Computed values

low-density a-InGaZnO4 (ρ = 5.53 g/cm³), O vacancy (charge +1; the missing O was bonded to 1 In and 2 Ga; nearest metals Ga at 1.7 Å, In at 1.8 Å, Ga at 2.5 Å, Zn at 3.4 Å and In at 3.4 Å) / HSE06 on r²SCAN geometries (remark: not checked against measurements; a learned potential made the glass; this form is never the stable one in HSE06) / standard deviation of the complete electron paramagnetic resonance line shape from hyperfine coupling to indium, gallium and hydrogen nuclei: 144.6 mT / overall ESR hyperfine broadening from In, Ga and H nuclei (standard deviation σ, single dominant nucleus excluded): 49.1 mT / participation ratio (PR) of the spin density as a fraction of a roughly 170-atom cell: 0.046